KAgPb2I6 (R3); r²SCAN+rVV10; mean Bader charge (K) 0.82 e; mean Bader charge (Ag) 0.42 e; mean Bader charge (Pb) 1.02 e; mean Bader charge (I) -0.55 e
W₂CoPt (I4/mmm); r2SCAN; width of hyperbolic range 0.00 eV; mean interband ε2 from 800 to 2500 nm 55